- Fe₃Cu₄Ga [P4/mmm, #123], keeping the Fe₃Co₄Ga lattice: DFT (PBEsol) min. optical phonon freq. at Γ (imag. as negative) -70.03 cm-1
- Ba3Sc3Ge2SbO14 [P321]: SevenNet-l3i5+D3(BJ) (machine-learned potential) min. optical phonon freq. at Γ (imag. as negative) -68.95 cm-1
- Nb2WMo [P4mm]: DFT (PBEsol) min. optical phonon freq. at Γ (imag. as negative) 132.2 cm-1, basal-plane resistivity due to electron-phonon scattering at 300 K 4.337 μΩ·cm, c-axis electron-phonon resistivity at 300 K 4.814 μΩ·cm, λe-ph 0.261, average distance an electron travels between collisions at 300 K 16.27 nm
- BaEu4Ca [P4/mmm]: r2SCAN meta-GGA min. optical phonon freq. at Γ (imag. as negative) 24.54 cm-1
- MoV₂S₄Se₂ [P3̄m1, #164]: r2SCAN+rVV10 (remark: doubtful) min. optical phonon freq. at Γ (imag. as negative) 27.34 cm-1
- Nb₂VMo [Fm3̄m, #225]: DFT (PBEsol) min. optical phonon freq. at Γ (imag. as negative) 209.2 cm-1, λe-ph 0.666, average distance an electron travels between collisions at 300 K 4.745 nm
- Mg₃HgS₄ [P4̄3m, #215], at a pressure of 1 GPa: r2SCAN meta-GGA min. optical phonon freq. at Γ (imag. as negative) 54.63 cm-1, direction-averaged lattice contribution to the thermal conductivity at 300 K 5.403 W/(m·K), direction-averaged lattice contribution to the thermal conductivity at 300 K with every element isotopically pure 5.521 W/(m·K)
- In₂Al₂P₃As [P4̄m2, #115]: HSE06 hybrid DFT min. optical phonon freq. at Γ (imag. as negative) 55.75 cm-1